We ran HSE on a Hf atom (bonded to 6 O at 1.98 to 2.13 Å; 3.5 Å from the defect's centre; 3.4 Å into the amorphous HfO2 from the interface) at interstitial H (charge +1; 5.8 Å into the amorphous HfO2 from the interface) in a stack of a-HfO2-coated a-SiO2 (remark: one small model of the interface) and found that its intrinsic-atomic-orbital (IAO) charge of Hf (ground state) is 1.54 e.